{"formula": "Li2NaRbSe2", "sg": "P4mm, #99", "xc": "DFT-LDA", "V/N [A^3/atom]": 22.9}
{"formula": "Ta4CN3", "sg": "P2/m", "xc": "BEEF-vdW", "V/N [A^3/atom]": 10.9}
{"formula": "Co3VS4", "sg": "P-43m, #215", "xc": "BEEF-vdW", "V/N [A^3/atom]": 17.3}
{"formula": "WTiTa2Si4", "sg": "Pmm2, #25", "xc": "DFT (PBEsol)", "V/N [A^3/atom]": 15.1}
{"formula": "Cu2SrTe2", "sg": "P-3m1, #164", "xc": "HSE06 hybrid DFT", "V/N [A^3/atom]": 25.9}
{"formula": "Al6P5As", "sg": "C222", "xc": "r2SCAN meta-GGA", "V/N [A^3/atom]": 20.9}
{"formula": "Zr2O", "sg": "P-3m1, #164", "xc": "r2SCAN meta-GGA", "V/N [A^3/atom]": 16.1}
{"formula": "ordered Zr1.75Ti0.25N", "sg": "Imm2, #44", "xc": "DFT (PBEsol)", "V/N [A^3/atom]": 15.3}